α-AlF3(01-12) at its fivefold site, ligand transfer F* + SiCl4 → Cl* + SiFCl3, which hands Cl to a top Al atom (originally bonded to 5 F; already with 1 Cl in place of as many F), 1.92 nm² cell / rev-vdW-DF2//r2SCAN+rVV10 (remark: not checked against measurements; other bonds change too) / reaction energy (from the separated reactants to the adsorbed products, before desorption): -0.02 eV
adsorbate-free bixbyite Y2O3(111), etch step *OH + *OH → *O + H2O(g) (H2O forming from OH and a neighbouring OH; once the site has reacted with 2 HBr), 1.94 nm² surface cell / r2SCAN+rVV10 (remark: not checked against measurements; other bonds change too; the initial surface may have a lower form) / reaction energy (to the separated products, at the best site found): 3.15 eV
N2* → 2 N* on NH-precovered Rh(211) (9.4 NH/nm²), surface cell area 1.07 nm² / r2SCAN+rVV10//rev-vdW-DF2 (remark: not checked against measurements; the layer rearranges into a higher form than its reference, and a lower one may exist; the slab's lower magnetic state isn't used) / reaction energy (each species adsorbed separately): 1.76 eV
Si(111) with one H on each top Si atom, etch step (*Si)SiHF2 + H(g) → *Si• + SiH2F2(g) (H• breaking the last Si-Si back bond), 1.15 nm² surface cell / HSE06-D3(BJ)//r2SCAN+rVV10 with a CCSD(T) cluster correction (remark: not checked against measurements) / reaction energy (from the separated reactants to the separated products): -1.06 eV / reaction energy (from the separated reactants to the adsorbed products, before desorption): -1.28 eV / desorption energy of the gaseous product: 0.22 eV
reaction Hf(MeCp)2(NH)* → Hf(MeCp)2* + NH* on Hf/N-terminated HfN(100) / RPBE//rev-vdW-DF2 (remark: this method puts whole depositions too far uphill; an adsorbate's ring lies on the surface, and has nearly left its metal) / reaction energy (each species adsorbed separately): 1.11 eV
reaction AlH(hfac)* → Al(hfac)* + H* on Al/Cu-terminated θ-CuAl2(101), hfac: hexafluoroacetylacetonate / r2SCAN+rVV10//rev-vdW-DF2 (remark: this method puts whole depositions too far uphill) / reaction energy (each species adsorbed separately): -0.03 eV
the reaction SiH2Cl2* → SiH2Cl* + Cl* on Si-terminated MnP-type RhSi(011) (axes b < a < c) precovered with 4.4 PF3 per nm², 1.58 nm² cell / RPBE//rev-vdW-DF2 (remark: not checked against measurements) / reaction energy (each species adsorbed separately): 0.91 eV
CH3N(CH2)NH(a) → CH3N(CH)NH(a) + H(a) on the Pt(111) facet / RPBE//rev-vdW-DF2 (remark: not checked against measurements) / reaction energy (each species adsorbed separately): -0.27 eV
SiF3CH3* → CH3* + SiF3* on the Mo/Si-terminated tetragonal MoSi2(110) surface / rev-vdW-DF2 (remark: not checked against measurements) / reaction energy (each species adsorbed separately): -0.22 eV
porous organosilicate glass (SiCOH) with a CH3:Si ratio of 2:3 (Si27C18O45H54 model), reaction Si-O + H2S → Si-SH + H-O of one molecule with one Si-O bond, attack on Si bonded to 3 O and 1 C, cleaving one typical 1.63 Å bond to O that bridges 2 Si at 143° / r2SCAN on r2SCAN+rVV10 geometries (remark: the same calculation in r2SCAN+rVV10 missed its lab check on reaction energies; the glass is a bond-switching model) / reaction energy (from the free gas and the empty glass, negative if favourable): 0.96 eV
hydroxylated α-Al2O3 (0001) with terminal and bridging OH densities of 5.1 and 5.1 nm⁻² respectively, reaction O-H* + MgCp2 → O-Mg(C5H5)* + CpH (first ligand exchange), 1.37 nm² supercell / RPBE//r2SCAN+rVV10 (remark: not checked against measurements; other bonds change too) / reaction energy (from the separated reactants to the separated products): 0.05 eV / reaction energy (from the separated reactants to the adsorbed products, before desorption): 0.42 eV / desorption energy of the gaseous product: -0.37 eV
GeSe glass, reaction Ge-Ge + NH3 → Ge-NH2 + H-Ge of one molecule with one Ge-Ge bond, bond length 2.6 Å at one typical site, Ge under attack bonded to 3 Se and 1 Ge, leaving Ge to 2 Se and 1 Ge, inclined 94° and 103° to the bond / r2SCAN on r2SCAN+rVV10 geometries (remark: the same calculation in r2SCAN+rVV10 missed its lab check on reaction energies; a learned potential made the glass; the attacked bond doesn't fully break) / reaction energy (from the free gas and the empty glass, negative if favourable): 1.82 eV
reaction of adsorbed Al(CH3)3 with adsorbed CuI to form adsorbed Al(CH3)3I and an adsorbed copper atom on Al/Cu-terminated η2-CuAl(001), with cell axes ordered b < c < a / r2SCAN+rVV10//rev-vdW-DF2 (remark: this method puts whole depositions too far uphill) / reaction energy (each species adsorbed separately): 1.03 eV
CCHCC* fragmentation step giving CHC* + C2* on an Ir(100) slab / rev-vdW-DF2 (remark: not checked against measurements) / reaction energy (each species adsorbed separately): 0.15 eV
the reaction Sc(Me-amd)2* → Sc(CH3NC(CH3)NCH2)(Me-amd)* + H* on Sc/Si-terminated ScSi(010) (axes c < a < b), Me-amd: N,N'-dimethylacetamidinate / RPBE//rev-vdW-DF2 (remark: this method puts whole depositions too far uphill) / reaction energy (each species adsorbed separately): 0.06 eV
NiSi(010) surface step SiCl2I(ad) → SiClI(ad) + Cl(ad) (Ni/Si-terminated, cell edges b < a < c) / optB88-vdW//rev-vdW-DF2 (remark: not checked against measurements) / reaction energy (each species adsorbed separately): -0.73 eV